Computed values

According to r2SCAN, CaIrZnGa [Amm2] has an Ir 5d orbital occupancy per atom of 8.5, a normalized first moment of the occupied Ir 5d projected density of states about EF of -2.50 eV, a Zn 3d orbital occupancy per atom of 10, a normalized first moment of the occupied Zn 3d projected density of states about EF of -7.23 eV, a Ga 4s orbital occupancy per atom of 1.4 and a normalized first moment of the occupied Ga 4s projected density of states about EF of -6.59 eV. According to r2SCAN, DyCoC [P42/mmc] has a Dy 5d orbital occupancy per atom of 2.1, a Co 3d orbital occupancy per atom of 7.6, a normalized first moment of the occupied Co 3d projected density of states about EF of -2.54 eV, a C 2p orbital occupancy per atom of 3.4 and a normalized first moment of the occupied C 2p projected density of states about EF of -3.35 eV. At the r2SCAN level, tetragonal LaRh2Sn2 [No. 129] shows a Sn 5s orbital occupancy per atom of 1.3, a normalized first moment of the occupied Sn 5s projected density of states about EF of -7.88 eV, a Sn 5p orbital occupancy per atom of 2.6 and a normalized first moment of the occupied Sn 5p projected density of states about EF of -3.05 eV. At the r²SCAN+rVV10 level, monoclinic Br4Ho4Os [No. 15] shows a Ho 5d orbital occupancy per atom of 1.9, an occupied Ho 5d band centre relative to the VBM of -2.71 eV, an Os 5d orbital occupancy per atom of 6.9, an occupied Os 5d band centre relative to the VBM of -2.44 eV, a Br 4p orbital occupancy per atom of 5.3 and an occupied Br 4p band centre relative to the VBM of -5.67 eV.